Calculated properties

1. a-Ga-Zn-O (cation ratio Ga:Zn = 5:1), Ga atom (bonded to 4 O; 3.04 Å from the defect) (the lower in coupling of 2 such) at an O vacancy holding two H (charge 0; as two H on metals; the missing O was bonded to 3 Ga; nearest metals Ga at 1.8 Å, Ga at 2.1 Å, Ga at 2.2 Å, Ga at 3.1 Å and Zn at 3.4 Å): HSE06 on r2SCAN geometries (remark: such values missed their lab check; a learned potential made the glass; the sign means little, as η is near 1) C_Q (e²qQ/h) of ⁷¹Ga 10.3 MHz
2. a-Ga-Zn-O (cation ratio Ga:Zn = 2:1), Ga atom (neighbours O at 1.82, 1.84 and 1.91 Å; H at 1.60 Å; nearest metal Ga at 2.68 Å; 1.6 Å from the defect) at an O vacancy with two H 3.4 and 5.8 Å away (charge +2; as one H on metal and a hydroxyl; the missing O was bonded to 2 Ga and 1 Zn; the metals nearest to the vacant site are Ga at 1.7 Å, Ga at 2.0 Å, Zn at 2.2 Å, Ga at 3.3 Å and Zn at 3.4 Å): HSE06 on r2SCAN geometries (remark: such values missed their lab check; a learned potential made the glass; includes a lasting rearrangement of the glass) C_Q (e²qQ/h) of ⁷¹Ga 21.3 MHz, asymmetry ηQ of the quadrupole coupling tensor 0.56
3. a-In-Ga-O (cation ratio In:Ga = 1:5), Ga atom (bonded to 5 O; 2.48 Å from the defect) at an O vacancy holding one H (charge -1; as H on metal; the missing O was bonded to 4 Ga; nearest metals Ga at 1.4 Å, Ga at 1.8 Å, Ga at 2.3 Å, Ga at 2.5 Å and Ga at 3.3 Å): r²SCAN (remark: such values missed their lab check; a learned potential made the glass; it may ionize in a larger cell; metals trap two of the electrons, and in HSE06 such forms are almost never as stable as charge +1) C_Q (e²qQ/h) of ⁷¹Ga -15.3 MHz, asymmetry ηQ of the quadrupole coupling tensor 0.41
4. a-In–Ga–Zn–O with cation ratio In:Ga:Zn = 1:1:4, Ga atom (bonded to 4 O; 2.35 Å from the defect) at interstitial H (charge -1; as a hydroxyl; nearest metals Ga at 2.4 Å, Ga at 2.6 Å, Ga at 2.6 Å, Zn at 2.7 Å and Zn at 2.8 Å): r²SCAN (remark: such values missed their lab check; a learned potential made the glass; it may ionize in a larger cell; metals trap two of the electrons, and in HSE06 such forms are almost never as stable as charge +1; includes a lasting rearrangement of the glass) C_Q (e²qQ/h) of ⁷¹Ga -8.6 MHz, asymmetry ηQ of the quadrupole coupling tensor 0.16
5. a-In–Ga–Zn–O with cation ratio In:Ga:Zn = 1:2:1, Ga atom (with a share of the trapped electrons; neighbours O at 1.84, 1.85 and 2.04 Å; nearest metal In at 2.71 Å; 2.52 Å from the defect) at interstitial H (charge -1; as a hydroxyl; nearest metals Ga at 2.4 Å, Ga at 2.5 Å, In at 3.1 Å, Ga at 3.3 Å and Ga at 3.3 Å): r²SCAN (remark: such values missed their lab check; a learned potential made the glass; metals trap two of the electrons, and in HSE06 such forms are almost never as stable as charge +1; includes a lasting rearrangement of the glass) C_Q (e²qQ/h) of ⁷¹Ga 27.3 MHz, asymmetry ηQ of the quadrupole coupling tensor 0.55
6. amorphous In-Ga-Zn oxide (In:Ga:Zn = 2:3:1), Ga atom (bonded to 5 O at 1.86 to 2.02 Å), defect-free, quenched sample 6: LAK on r2SCAN geometries (remark: such values missed their lab check; a learned potential made the glass) C_Q (e²qQ/h) of ⁷¹Ga -11.6 MHz
7. amorphous In-Ga oxide (In:Ga = 1:2), Ga atom (bonded to 5 O; 3.92 Å from the defect) (the higher in coupling of 2 such) at an O vacancy holding one H (charge +1; as H on metal; the missing O was bonded to 3 In and 1 Ga; nearest metals Ga at 1.9 Å, In at 2.1 Å, In at 2.3 Å, In at 2.7 Å and In at 3.6 Å): r²SCAN (remark: such values missed their lab check; a learned potential made the glass) C_Q (e²qQ/h) of ⁷¹Ga -11.4 MHz, asymmetry ηQ of the quadrupole coupling tensor 0.65
8. amorphous In-Ga oxide (In:Ga = 3:1), Ga atom (bonded to 4 O at 1.83 to 1.87 Å), defect-free, quenched sample 5: r2SCAN with semicore states (remark: such values missed their lab check; a learned potential made the glass) C_Q (e²qQ/h) of ⁷¹Ga 13.1 MHz